Calculated properties

Crystal	Space group	Theory	DOS within ~0.4 eV of E_F [states/eV per atom]
CaCo2SiGe	Fmm2, #42	HSE06	0.225